Simulation summary

formula  space group  system  theory  remark  result  measured
Na2YBiTe4  P2/m, monoclinic  -  PBEsol  -  incompressibility 31 GPa  -
K2MgGeS4  I-42m, tetragonal  -  PBEsol  -  static dielectric constant κ 8.1  -
Ag2ZnSnS2Se2  Fmm2  -  r2SCAN+rVV10  doubtful: the gap is so narrow that the bands may be inverted  reciprocal of the direction-averaged inverse hole effective mass 0.141 m_0  -
HfTa2WO10  P4mm, tetragonal  -  r²SCAN  -  cell volume per atom 14.4 Å3/atom  -
Rb2VI3F  Immm, orthorhombic  using the K2VI3F cell parameters  r²SCAN  -  calculated VBM–CBM gap 1.01 eV  -
LaIrSiP  P4/nmm, tetragonal  -  PBEsol  -  ΔH_f -1.19 eV/atom  -
HfNbVN3  Cm  -  HSE12s  -  electronic density of states near the Fermi level (within about 0.2 eV) 0.492 states/eV per atom  -
AlB2-type HfB2  P6/mmm  -1% uniaxial strain along [1-100]  HSE06  -  lowest zone-center optical phonon frequency (negative if imaginary) 453.8 cm^-1  -
BaSrCa2Ni4Si4  I4mm, tetragonal  -  HSE06  -  ΔH_f -0.49 eV/atom  -
Li3RhO4  Cmmm, orthorhombic  (010) in-plane biaxial strain of +2%  r2SCAN+D3(BJ)  -  cell volume per atom 8.8 Å3/atom  -
CrSnO2  P63/mmc  +1.5% biaxial strain in the (11-20) plane, other dimensions held  optB88-vdW+U  -  magnetic moment 0.75 Bohr magnetons per atom  -
PbMg4Te3Se2  C2/m, monoclinic  -  PET-OMAD-S (machine-learned potential)  -  cell volume per atom 25.0 Å3/atom  -
MgHgZn2Se4  P3m1, trigonal  -  r²SCAN  doubtful  κ_L,c(300 K) 1.135 W m⁻¹ K⁻¹  -
BaMgAlSn2  I-4m2, tetragonal  +2.25% shear deformation between [001] and [100]  PBEsol  -  lowest zone-center optical phonon frequency (negative if imaginary) 47.35 cm^-1  -
Mn3N  P-6m2, hexagonal  -  RPA@PBEsol  doubtful: it includes the strain energy of another functional's geometry  ΔH_f -0.19 eV/atom  Mn3N (phase not stated): formation enthalpy -31.2 kcal/mol (298 K)
LaCuBN  P4/nmm, tetragonal  -  PET-OMAD-S (machine-learned potential)  -  cell volume per atom 13.4 Å3/atom  -